DFT results

Crystal & Case & Functional & Remark & Result \\
\hline
monoclinic zirconia & titanium diffusing interstitially, charge state +2 & r²SCAN & If the spin changes on the way, to 2 unpaired electrons, the barrier in HSE06 could be as low as 2.35 eV; this method missed its lab check & migration barrier (along [1 0 1]) 2.60 eV \\
4H-silicon carbide & diffusion of silicon-site germanium via silicon vacancies, charge state 0, unpaired electrons: 2 & HSE06 & this method missed its lab check & migration barrier (at least along [2 1 0]) 5.23 eV \\